Computed values

## Ag₅Cu₃ (P4/mmm, No. 123)
EAM (force field) results
remark: without LO-TO splitting
top zone-centre optical mode: 221 cm⁻¹

## WCo4Pt (F-43m)
PBEsol results
remark: without LO-TO splitting
top zone-centre optical mode: 427 cm⁻¹